First-principles data

N₄ScTi₂Zr [P2/m] was studied in DFT (r2SCAN), where its reflectance (λ = 450 nm) equals 14 %, its reflectance (λ = 550 nm) equals 57 %, its reflectance (λ = 633 nm) equals 77 % and its reflectance (λ = 650 nm) equals 79 %.
Within DFT (r2SCAN), Au₂CaSn [Fm3̄m] is found to have a reflectance (λ = 450 nm) of 71 %, a reflectance (λ = 550 nm) of 71 %, a reflectance (λ = 633 nm) of 83 % and a reflectance (λ = 650 nm) of 84 %.
ZnIn [P21/m] was studied in DFT (r2SCAN), where its reflectance (λ = 450 nm) equals 83 %, its reflectance (λ = 550 nm) equals 81 %, its reflectance (λ = 633 nm) equals 80 % and its reflectance (λ = 650 nm) equals 80 %.
Within DFT (r2SCAN), δ-InNi is found to have a reflectance (λ = 450 nm) of 32 %, a reflectance (λ = 550 nm) of 48 %, a reflectance (λ = 633 nm) of 44 % and a reflectance (λ = 650 nm) of 42 %.